DFT results

## ferroelectric orthorhombic HfO2, Al–Ta defect pair (Al_Hf–Ta_Hf), charge +1, spin 1/2, about C1 symmetry, nucleus: O with 1 Al at 1.96 Å and 2 Hf at 2.04 to 2.17 Å, 2.4 Å from the atom with the most spin
HSE06 results
remark: the electron may be partly the host's own
oxygen-17 hyperfine interaction tensor eigenvalue closest to zero: -4.12 MHz
intermediate-magnitude principal value of the ¹⁷O hyperfine tensor: -4.65 MHz
¹⁷O HFC principal value Aii (greatest in magnitude): -80.2 MHz
core correction A1c to the ¹⁷O Fermi-contact hyperfine coupling: 21.3 MHz